## monoclinic C4H10Cl2GaN in #14
r2SCAN+SOC results
valence-band spin splitting: 0.00 meV
VB spin-splitting coefficient α: 0.00 eV Å
CB spin splitting: 0.00 meV
conduction-band spin-splitting constant α: 0.00 eV Å

## monoclinic LaP7 in #14
r2SCAN+SOC results
valence-band spin splitting: 0.00 meV
VB spin-splitting coefficient α: 0.00 eV Å
CB spin splitting: 0.00 meV
conduction-band spin-splitting constant α: 0.00 eV Å

## monoclinic CdP2 (cadmium diphosphide) in #14
r2SCAN+SOC results
valence-band spin splitting: 0.00 meV
VB spin-splitting coefficient α: 0.00 eV Å
CB spin splitting: 0.00 meV
conduction-band spin-splitting constant α: 0.00 eV Å

## tetragonal Zn2Tl2KF7 in #139
r2SCAN+SOC results
valence-band spin splitting: 0.00 meV
VB spin-splitting coefficient α: 0.00 eV Å
CB spin splitting: 0.00 meV
conduction-band spin-splitting constant α: 0.00 eV Å

## monoclinic C3H9AlCl2OSi in #14
r2SCAN+SOC results
valence-band spin splitting: 0.00 meV
VB spin-splitting coefficient α: 0.00 eV Å
CB spin splitting: 0.00 meV
conduction-band spin-splitting constant α: 0.00 eV Å

## LiYSeS in R3m
r2SCAN+SOC results
valence-band spin splitting: 19 meV
CB spin splitting: 0.00 meV

## LiAgIn2S4 in I-42m
r2SCAN+SOC results
valence-band spin splitting: 0.00 meV
CB spin splitting: 0.00 meV

## monoclinic YSe3 in #5
r2SCAN+SOC results
valence-band spin splitting: 64 meV
CB spin splitting: 0.00 meV
conduction-band spin-splitting constant α: 0.08 eV Å

## trigonal Zn2PbTl3F9 in #164
r2SCAN+SOC results
valence-band spin splitting: 0.00 meV
VB spin-splitting coefficient α: 0.00 eV Å
CB spin splitting: 0.00 meV
conduction-band spin-splitting constant α: 0.00 eV Å

## K3SbTe3 in P213
r2SCAN+SOC results
valence-band spin splitting: 18 meV
CB spin splitting: 2 meV
conduction-band spin-splitting constant α: 0.06 eV Å

## triclinic C10H20Cl3NbO2 in #2
r2SCAN+SOC results
valence-band spin splitting: 0.00 meV
VB spin-splitting coefficient α: 0.00 eV Å
CB spin splitting: 0.00 meV
conduction-band spin-splitting constant α: 0.00 eV Å

## monoclinic Sr2O2F2 in #12
r2SCAN+SOC results
valence-band spin splitting: 0.00 meV
VB spin-splitting coefficient α: 0.00 eV Å
CB spin splitting: 0.00 meV
conduction-band spin-splitting constant α: 0.00 eV Å